Simulation summary

F at an interstitial site in amorphous InGaZnO4 formed by cooling at 270 K/ps, charge -1, as a fluoride ion, with F bonded to Zn at 2.05 Å, Ga at 2.16 Å, In at 2.25 Å / r²SCAN (remark: a learned potential made the glass) / highest harmonic wavenumber of the defect with the host atoms frozen: 354 cm-1 / atoms-in-molecules (AIM) charge on that fluorine atom: -0.81 e